Calculated properties

At the rSCAN level, Al2Ru (space group P4/mmm) shows a near-Fermi-level density of states (DOS, window half-width ≈ 0.4 eV) of 0.369 states/eV per atom.